First-principles data

[r²SCAN] LaRhPtGa2 (P4/nmm): Vzz at the Pt nucleus = 10.0 ×10²¹ V/m², electric field gradient asymmetry η at the platinum nucleus = 0.00
[r²SCAN] strontium azide (Fddd), at 300 K: lattice thermal conductivity κL of an individual 100 nm crystallite along the a axis = 2.2 W/m-K, grain-interior phonon thermal conductivity parallel to b at 100 nm grain size = 2.4 W/m-K, lattice thermal conductivity κL of an individual 100 nm crystallite along the c axis = 1.5 W/m-K
[r²SCAN+rVV10] FeVSe3 (P2_1): hole effective mass along the b axis = 3.0 m_e, hole effective mass at 3 degrees from the crystallographic a direction = 3.4 m_e, mh at 3° to the (001) plane normal = 12 m_e
[r²SCAN] SrAg3Au (I4mm): Vzz at the Au nucleus = -27.6 ×10²¹ V/m², electric field gradient asymmetry η at the gold nucleus = 0.00
[r²SCAN+rVV10] ordered Rb3AuI1.5Cl0.5 (C2/m): Vzz at the Au nucleus = -2.38 ×10²¹ V/m², electric field gradient asymmetry η at the gold nucleus = 0.05, Au quadrupolar coupling magnitude = 31.4 MHz, highest zero-field quadrupole resonance frequency of the Au nuclei = 15.7 MHz
[r²SCAN] ε-tricobalt nitride: Co RMS displacement per axis at 298 K = 0.069 Å, N RMS displacement per axis at 298 K = 0.068 Å
[r²SCAN] ScPt2Au (P4/mmm): Vzz at the Pt nucleus = -11.5 ×10²¹ V/m², electric field gradient asymmetry η at the platinum nucleus = 0.89
[r²SCAN] CuCdAlS3 (Cm): Al a-axis RMS displacement at 298 K = 0.095 Å, rms displacement of Al along the b axis at 298 K = 0.095 Å, 298 K rms displacement ⟨u_c²⟩^(1/2) of aluminum atoms = 0.094 Å, S a-axis RMS displacement at 298 K = 0.098 Å, rms displacement of S along the b axis at 298 K = 0.100 Å, 298 K rms displacement ⟨u_c²⟩^(1/2) of sulfur atoms = 0.097 Å